Simulation summary

At the r²SCAN level, O_i migration in tungsten carbide W2C (P-31m, no. 162) (at the highest-energy saddle point for 3D diffusion, O coordinated by 4 W and 3 C) shows a shortest O-W distance of 1.98 Å, a shortest O-C distance of 2.29 Å, a distance of O from the nearest ideal W site of 1.70 Å and a length of O's hop of 1.68 Å.